CrO4Ti2 (space group Fd-3m) by r²SCAN -> formation enthalpy -2.71 eV/atom